When Ag2CdGeSeTe3 (space group Ama2) is calculated with DFT-LDA (remark: doubtful: it includes the strain energy of another functional's geometry), the formation energy from the elements is 0.02 eV per atom.
We ran r2SCAN+rVV10 on monoclinic ordered Zr0.5Ti0.5S0.5Se1.5 (space group Pm, no. 6) and found that its formation energy from the elements is -1.49 eV per atom.
We ran r2SCAN meta-GGA on monoclinic Gd2CuPtAl8Ge4 (space group C2/m, no. 12) and found that its formation energy from the elements is -0.58 eV per atom.
We ran GAM on cubic CaSrCrSnO6 (space group F-43m, no. 216) and found that its formation energy from the elements is -1.88 eV per atom.
When triclinic Au5BiS4 (space group P-1, no. 2) is calculated with DFT (PBEsol), the formation energy from the elements is -0.04 eV per atom.
When cubic Ti3Mg (space group Pm-3m, no. 221) is calculated with BLYP, the formation energy from the elements is 0.14 eV per atom.
When orthorhombic ZrTi2N (space group Cmmm, no. 65) is calculated with WC, the formation energy from the elements is -1.09 eV per atom.
When orthorhombic Ag5PO4F2 (space group Amm2, no. 38) is calculated with DFT (PBEsol), the formation energy from the elements is -0.99 eV per atom.